Computed values

YIrIn (C2/m), on the lattice of YCoIn
functional: DFT-r2SCAN
K0: 133 GPa

CaSnS2 (P4/nmm), started as Pmn21
functional: vdW-DF-cx
K0: 58 GPa

ZnIr4Ca2Si3 (#115)
functional: DFT-PBEsol
K0: 163 GPa

Sn3La4 (#148)
functional: DFT-r2SCAN
K0: 29 GPa